Calculated properties

Within harmonic transition-state theory on rev-vdW-DF2, the surface reaction SiCl2I(a) → SiCl2(a) + I(a) on the Si termination of HfSi(210) (unit cell axes b < c < a) (remark: this method missed its lab check on barriers) is found to have a 200 °C forward rate constant, log10(k/s⁻¹) of 11.6, a 300 °C forward rate constant, log10(k/s⁻¹) of 11.8, a 400 °C forward rate constant, log10(k/s⁻¹) of 11.9 and a log10 of the reverse rate coefficient in s⁻¹ per surface site at 300 °C, for unit coverages of the reacting species of 9.8.
Within RPBE + transition-state theory with a kT/h prefactor, a trivalent silicon defect bonded to three oxygen atoms near the SiO2/Si(001) interface in model 2 (2.6 Å into the amorphous SiO2 from interface 1, total charge 0, reaction: Si-Cl + H2O → Si-OH + HCl) (remark: one path at one site in one model; not checked against measurements) is found to have a log10(k_forward [s⁻¹]), ZPE included, at 125 °C of -2.9, a log10(k_forward [s⁻¹]), ZPE included, at 400 °C of 3.8, a base-10 logarithm of the reverse rate constant (s⁻¹) including zero-point energy at 125 °C of -11.7 and a base-10 logarithm of the reverse rate constant (s⁻¹) including zero-point energy at 400 °C of -1.4.
An O atom (bonded to 3 In and 1 Zn; to 4 In without the defect; 2.90 Å from the defect) at an O vacancy holding one H (charge -1; as H on metal; the missing O was bonded to 4 In; nearest metals In at 2.0 Å, In at 2.4 Å, Zn at 2.6 Å, In at 2.8 Å and In at 2.8 Å) in amorphous In-Ga-Zn oxide (In:Ga:Zn = 10:1:1) was studied in HSE06 on r2SCAN geometries (remark: such values missed their lab check; a learned potential made the glass; it may ionize in a larger cell; metals trap two of the electrons, and in HSE06 such forms are almost never as stable as charge +1; includes a lasting rearrangement of the glass), where its ¹⁷O C_Q equals 2.84 MHz.
Within DFT-HSE06, the (P_Si–Ti_Hf) defect complex in hafnon (HfSiO4) (charge -2, spin 1/2, about C1 symmetry, nucleus: O with 1 Si at 1.62 Å, 1 Ti at 2.11 Å and 1 Hf at 2.21 Å, 2.11 Å from the atom with the most spin) (remark: the sign means little, as η is near 1) is found to have a nuclear quadrupole coupling constant of ¹⁷O of 2.78 MHz and an electric field gradient asymmetry parameter of 0.94.
Within r2SCAN on HSE06 geometries, the (Sc_Zr–H_i) defect complex in baddeleyite (ZrO2) (charge +1, spin 1/2, about C1 symmetry, nucleus: H with 1 O at 0.98 Å and 1 Sc at 2.28 Å, part of the defect, 2.66 Å from the atom with the most spin) (remark: a lower, rearranged state exists) is found to have an isotropic ¹H HFCC a_iso of 0.22 MHz, an axial component b of the ¹H hyperfine tensor (with A∥ = a + 2b) of 2.62 MHz and a spin-up minus spin-down electron count in the atom's Voronoi cell of -0.001 electrons.
Within HISS, a vacant Si site near the boundary between Si2N2O and a Si(001) substrate (depth 9.0 Å in Si (interface 2), site coordinated by 4 Si) (remark: one site in one model; a nearby site is lower; a lower state of another sort isn't counted; the same calculation in HSE06 missed its lab check) is found to have a thermodynamic transition level ε(+2/+1) relative to the Si valence band maximum of 0.07 eV.
The (La_Hf–Si_Hf) defect complex in ordered Hf0.5Zr0.5O2 (Pc) (spin-1/2 center of approximate C1 symmetry in the 0 charge state, polar o-phase, Hf and Zr ordered on alternate (001) planes) was studied in DD-PBE0 on HSE06 geometries (remark: a lower, rearranged state exists), where its total net spin on hafnium atoms equals -0.01 electrons, its total net spin on lanthanum atoms equals 0.01 electrons, its total net spin on oxygen atoms equals 1.01 electrons, its total net spin on silicon atoms equals 0.00 electrons and its total net spin on zirconium atoms equals -0.01 electrons.
A pair of substitutional titanium (replacing rhodium) and interstitial carbon atoms in Rh (Fm-3m) (108-site cell, d_pair = 3.36 Å, 3 host neighbors in common, CN(C–Rh) = 6) was studied in DFT-r2SCAN, where its minimum C-Rh distance equals 2.00 angstrom.
Within DFT-r2SCAN, a Ga atom (bonded to 5 O at 1.88 to 2.30 Å) in amorphous indium-gallium oxide (1:5 In:Ga) (no defects, quench #4) (remark: such values missed their lab check; a learned potential made the glass) is found to have a ⁷¹Ga NMR quadrupolar coupling parameter C_Q of -22.4 MHz and a quadrupolar asymmetry parameter η_Q of 0.26.
Within RPBE ΔSCF on r2SCAN+rVV10 geometries, a Cl atom (in BCl2; bonded to B, and to Al of the surface) of the adsorbed product of the step BCl3 → BCl2* + Cl* on adsorbate-free Al (111) facet (at a coverage of 0.91/nm²) (remark: its lab check passed, but had no case like this; the product may have lower forms) is found to have a BE(Cl 2p3/2) relative to the Fermi edge with single-line experimental calibration of 199.45 eV.
Re on Ir's site in IrSi (Pnma) was studied in optB86b-vdW on r2SCAN geometries (remark: not checked against measurements), where its Re impurity formation energy, referenced to bulk Re and bulk Ir equals 1.40 eV.
A Ga atom (bonded to 4 O; 3.30 Å from the defect) at an O vacancy holding one H (charge -1; as H on metal; the missing O was bonded to 2 In, 1 Ga and 1 Zn; nearest metals In at 1.8 Å, Zn at 1.9 Å, Ga at 2.3 Å, In at 2.6 Å and Zn at 3.0 Å) in amorphous InGaZnO4 (a-InGaZnO4) was studied in HSE06 on r2SCAN geometries (remark: such values missed their lab check; a learned potential made the glass; it may ionize in a larger cell; metals trap two of the electrons, and in HSE06 such forms are almost never as stable as charge +1; the sign means little, as η is near 1), where its ⁷¹Ga NMR quadrupolar coupling parameter C_Q equals -22.5 MHz.